Computed values

Q: What does PBEsol give for tetragonal Fe5Ni [#123] (remark: not the ground state; without LO-TO splitting)?
A: The highest zone-center phonon is 336 cm-1.

Task: estimate the PET-OMat-S (machine-learned potential) result for Y3AgGa2 [P4/mmm].
Answer: elastic constant C44 45.60 GPa, Poisson's ratio (Hill average) 0.321, longitudinal speed of sound in a polycrystal 4.009 km/s, transverse speed of sound in a polycrystal 2.060 km/s and elastic Debye temperature 240.4 K

Task: estimate the PBEsol result for InGaN2 [R3m] (remark: without LO-TO splitting).
Answer: highest zone-center phonon 682 cm-1

Task: estimate the vdW-DF-cx result for MgPtPd2 [P4/mmm] (+1% biaxial strain in the (001) plane).
Answer: lowest optical phonon at the zone centre (negative if imaginary) 123.3 cm⁻¹